NaLaOs4P4 (P4/mmm, no. 123) / r2SCAN+rVV10 / energy of formation: -0.6 eV per atom
Mg3Au (Pnma, no. 62) / DFT-r2SCAN / net moment: 0.0 μB per atom